DFT results

formula & space group & system & method & tensile surface stress τ averaged over in-plane directions [N/m] \\
\hline
Ir₂Si & Pnma & (101) facet, Si termination above Ir & DFT-r2SCAN & 3.7 \\
C₂Ta₂V & C2/m & (010) facet, C2Ta2V termination above C2Ta2V & DFT-r2SCAN & 3.3 \\
Nb₄NiP & P4/mcc & (100) facet, a half layer of P termination above Nb & DFT-r2SCAN & 2.7 \\
infinite-layer SrCuO2 & P4/mmm & (101) surface, ending in half a plane of O over SrCuO & DFT-r2SCAN & 0.3 \\
Laves phase Fe₃GeU₂ & - & (101̄1) facet, a half layer of Ge termination above UFe & DFT-r2SCAN & 1.6 \\
antiperovskite Ti3InC & Pm-3m & (110) surface, ending in half a plane of Ti over TiInC & DFT-r2SCAN & 1.2 \\
FeGe₂Rh₄ & R3̄m & (101̄1) facet, Rh termination above Ge, Rh and Fe & DFT-r2SCAN & 1.5 \\
BaTeO3 & P21/m & (010) surface, ending in O over BaTeO & DFT-r2SCAN & -0.5 \\
In₅IrY & P4/mmm & (112) facet, 2 In termination above YIrIn & DFT-r2SCAN & 2.2 \\
Ge₃Mo₅ & I4/mcm & (110) facet, a half layer of Ge termination above 2 Mo & DFT-r2SCAN & 3.0 \\
AsSc₃Se₂ & Immm & (011) facet, a half layer of Sc termination above Se, Sc and As & DFT-r2SCAN & 0.3 \\
Cu₂S₂SiTe₂Zn & C2 & (001) facet, a half layer of Zn termination above Te & DFT-r2SCAN & 0.4 \\
BaSnSb2 & I4/mcm & (110) surface, ending in half a plane of Ba over Sb & r2SCAN+rVV10 & -0.1 \\
MoO₅P & P4/n & (001) facet, O termination above Mo and 4 O & r2SCAN+U+rVV10 & 1.1 \\
LaFe2Ge2 & I4/mmm & (001) surface, ending in half a plane of La over Ge & DFT-r2SCAN & 1.4 \\
Al₂Co₂Si & P3̄m1 & (011̄1) facet, Al termination above Co & DFT-r2SCAN & 1.9 \\